DFT results

the gas-phase dissociation SMe⁺ → CH3⁺ + S (parent molecule: methanethiyl radical) was studied in ωB97M-V//ωB97X-D3(BJ) (remark: not checked against measurements), where its energy of dissociation at 0 K equals 3.72 eV.
Within ωB97M-V//ωB97X-D3(BJ), the gas-phase dissociation nPr⁻ → C2H4 + CH3⁻ (parent molecule: propyl radical) (remark: not checked against measurements; the ion is at best metastable) is found to have an energy of dissociation at 0 K of 0.89 eV.
bond cleavage in isolated Mo(CO)5(PH3)⁻ giving Mo(CO)5⁻ + PH3 was studied in ωB97M-V//ωB97X-D3(BJ) (remark: not checked against measurements; the ion is at best metastable), where its energy of dissociation at 0 K equals -0.10 eV.
the gas-phase dissociation HfCl3(OH)⁺ → HfCl3⁺ + OH was studied in ωB97M-V//ωB97X-D3(BJ) (remark: not checked against measurements), where its energy of dissociation at 0 K equals 2.50 eV.
Within ωB97M-V//ωB97X-D3(BJ), the gas-phase dissociation SiMe2(OSiMe3)⁻ → SiMe(OSiMe3)⁻ + CH3 (remark: not checked against measurements) is found to have an energy of dissociation at 0 K of 3.23 eV.
the gas-phase dissociation AsCl2(OtBu)⁺ → AsCl2⁺ + OtBu was studied in ωB97M-V//ωB97X-D3(BJ) (remark: not checked against measurements; the ion is at best metastable), where its energy of dissociation at 0 K equals 2.18 eV.
Within ωB97M-V//ωB97X-D3(BJ), the SnCl2⁺ + Cl dissociation pathway of isolated SnCl3⁺ (remark: not checked against measurements) is found to have an energy of dissociation at 0 K of 3.12 eV.
the gas-phase dissociation Y(OMe)2⁻ → Y(OMe) + OCH3⁻ was studied in ωB97M-V//ωB97X-D3(BJ) (remark: not checked against measurements), where its energy of dissociation at 0 K equals 3.60 eV.
the gas-phase dissociation CF3CO⁺ → CF2CO + F⁺ (parent molecule: trifluoroacetyl radical) was studied in ωB97M-V//ωB97X-D3(BJ) (remark: not checked against measurements), where its energy of dissociation at 0 K equals 12.72 eV.
Within ωB97M-V//ωB97X-D3(BJ), NH2⁺ formation by elimination of neutral Sb(NH2)2 from gas-phase Sb(NH2)3⁺ (remark: not checked against measurements) is found to have an energy of dissociation at 0 K of 5.84 eV.
Within ωB97M-V//ωB97X-D3(BJ), the gas-phase dissociation Mg(allyl)2⁻ (rearranged) → Mg(allyl) + allyl⁻ (remark: not checked against measurements) is found to have an energy of dissociation at 0 K of 2.02 eV.
the gas-phase dissociation ZrF2(NMe2)2⁺ → ZrF(NMe2)2 + F⁺ was studied in ωB97M-V//ωB97X-D3(BJ) (remark: not checked against measurements), where its energy of dissociation at 0 K equals 16.51 eV.
Within ωB97M-V//ωB97X-D3(BJ), the breakup of the free negative ion ScFCl2⁻ into ScFCl and Cl⁻ fragments (remark: not checked against measurements) is found to have an energy of dissociation at 0 K of 3.19 eV.
the gas-phase dissociation nPrSH⁺ → C2H5 + CH2SH⁺ (parent molecule: 1-propanethiol) was studied in ωB97M-V//ωB97X-D3(BJ) (remark: not checked against measurements), where its energy of dissociation at 0 K equals 1.91 eV.
formation of the O⁺ fragment ion from gaseous FeOBr⁺ by neutral loss of FeBr was studied in ωB97M-V//ωB97X-D3(BJ) (remark: not checked against measurements; the double hybrid and the other functionals disagree; a ground state's spin is unsure), where its energy of dissociation at 0 K equals 7.96 eV.
Within ωB97M-V//ωB97X-D3(BJ), the SCl⁺ + F dissociation pathway of isolated SFCl⁺ (remark: not checked against measurements) is found to have an energy of dissociation at 0 K of 3.52 eV.
Within ωB97M-V//ωB97X-D3(BJ), the gas-phase dissociation HfCp2Cl2⁺ → HfCpCl2⁺ + Cp (remark: not checked against measurements) is found to have an energy of dissociation at 0 K of 2.30 eV.
Within ωB97M-V//ωB97X-D3(BJ), bond cleavage in gaseous SiHClBrI⁻ yielding SiHClI⁻ and a neutral Br atom (remark: not checked against measurements) is found to have an energy of dissociation at 0 K of 2.24 eV.
the gas-phase dissociation InMe(tBu)⁻ → In(tBu) + CH3⁻ was studied in ωB97M-V//ωB97X-D3(BJ) (remark: not checked against measurements), where its energy of dissociation at 0 K equals 2.51 eV.
the gas-phase dissociation FeCpCl(CO)⁻ → FeCpCl⁻ + CO was studied in ωB97M-V//ωB97X-D3(BJ) (remark: not checked against measurements; a ground state's spin is unsure), where its energy of dissociation at 0 K equals 0.63 eV.
Within ωB97M-V//ωB97X-D3(BJ), the gas-phase dissociation PH2Ph⁺ → PH2⁺ + Ph (remark: not checked against measurements) is found to have an energy of dissociation at 0 K of 4.89 eV.
the gas-phase dissociation ZnEt(NHMe)⁺ → ZnEt + NHMe⁺ (rearranged) was studied in ωB97M-V//ωB97X-D3(BJ) (remark: not checked against measurements), where its energy of dissociation at 0 K equals 1.35 eV.
bond cleavage in gaseous ZnH(CF3)⁻ yielding Zn(CF3)⁻ and a neutral H atom was studied in ωB97M-V//ωB97X-D3(BJ) (remark: not checked against measurements), where its energy of dissociation at 0 K equals 1.88 eV.
Within ωB97M-V//ωB97X-D3(BJ), the gas-phase dissociation SiH2(OSiH3)⁺ → SiH2⁺ + SiH3O (remark: not checked against measurements) is found to have an energy of dissociation at 0 K of 6.42 eV.